Compound; Space group; Theory; Incompressibility [GPa]
Y3Ga; Immm; r²SCAN; 51